* Ta2AuAl (I4/mmm, #139): SCAN D(E) averaged from about 0.2 eV below to about 0.2 eV above EF 0.538 states/eV per atom, mean Fermi speed 4.776 10⁵ m/s
* Cu2In (Cmcm, #63), +1% equibiaxial strain in (001): HSE06 D(E) averaged from about 0.2 eV below to about 0.2 eV above EF 0.226 states/eV per atom, strain energy per atom 0.797 meV per atom, mean in-plane stress σ∥ (positive = tensile) 0.866 GPa
* ScCuCoGa (F-43m, #216): HSE06 (remark: doubtful: a missing or small moment may come from starting with too little spin, or none) D(E) averaged from about 0.2 eV below to about 0.2 eV above EF 0.591 states/eV per atom, mean Fermi speed 4.692 10⁵ m/s, polycrystalline shear modulus in the Voigt-Reuss-Hill approximation 38.33 GPa, polycrystalline Young's modulus (Hill) 104.9 GPa, stiffness matrix element C11 152.1 GPa, stiffness matrix element C12 122.9 GPa
* Y2RuPdZn (Imm2, #44), in the Y2RuNiZn lattice: optB88-vdW D(E) averaged from about 0.2 eV below to about 0.2 eV above EF 0.576 states/eV per atom
* MgLaAg2Hg2 (P-3m1, #164): GGA-PBEsol D(E) averaged from about 0.2 eV below to about 0.2 eV above EF 0.633 states/eV per atom, polycrystalline shear modulus in the Voigt-Reuss-Hill approximation 8.29 GPa, polycrystalline Young's modulus (Hill) 23.91 GPa, stiffness matrix element C11 115.9 GPa, stiffness matrix element C12 72.98 GPa, stiffness matrix element C13 49.64 GPa
* NbPt3 (Pm-3m, #221): LDA D(E) averaged from about 0.2 eV below to about 0.2 eV above EF 1.312 states/eV per atom, mean Fermi speed 2.622 10⁵ m/s, polycrystalline shear modulus in the Voigt-Reuss-Hill approximation 95.84 GPa, polycrystalline Young's modulus (Hill) 259.1 GPa, stiffness matrix element C11 400.1 GPa, stiffness matrix element C12 237.8 GPa
* LaTiPt2Al (I-4m2): PBEsol+SOC D(E) averaged from about 0.2 eV below to about 0.2 eV above EF 1.015 states/eV per atom
* Mg2PtAl (P63/mmc, #194): LDA D(E) averaged from about 0.2 eV below to about 0.2 eV above EF 0.288 states/eV per atom